PbMnO2 (space group Pnma)
functional: r2SCAN+U
magnetization M: 0.00 μB per atom

TiCl3 (space group #15)
functional: r2SCAN+U
E_f: -1.82 eV atom⁻¹
expt.: TiCl3 (BiI3 type, R-3): formation enthalpy -172.5 kcal/mol (298 K)

FeTiN2 (space group #166)
functional: r2SCAN
rigidity modulus: 144 GPa
tensile modulus: 364 GPa

Rb3NaO2 (space group #72)
functional: r2SCAN+rVV10
V/N: 23.9 Å³ per atom